Computed values

silver indium disulfide (100) (Pna21, No. 33), 10.5 Å thick film
functional: HSEsol
electron affinity: 4.56 eV

SrTcO3 (001) (C2/m, No. 12), 8.2 Å thick film
functional: PBEsol
electron affinity: 3.93 eV

Mg2CdZn2S5 (100) (I-4m2, No. 119), 5.9 Å thick film
functional: HSE06
electron affinity: 3.23 eV

AgZnAsO4 (I-4), (100) surface, 5.0 Å film
functional: PBEsol
electron affinity: 4.27 eV